First-principles data

A neutral Ru vacancy in Ru3Te8 (space group R-3) (33-atom cell) was studied in PBEsol, where its calculated gap between filled and empty levels equals 0.000 eV.

The (100) surface of K5H3F2 (space group C2/m) (11.1 Å film) was studied in PBEsol+D3 (remark: doubtful), where its calculated band gap equals 2.74 eV.

Within r2SCAN, a Bi substitutional on In (Bi(In)) in Sc3InS (scandium indium sulfide) (space group No. 166) (1 in 7) is found to have a density of states within about 0.4 eV of the Fermi level of 0.735 states/eV per atom.

Within r2SCAN, an Y substitutional on Sr (Y(Sr)) in intermetallic SrLa2Ag (space group No. 99) (1 in 8) is found to have a density of states within about 0.4 eV of the Fermi level of 1.164 states/eV per atom.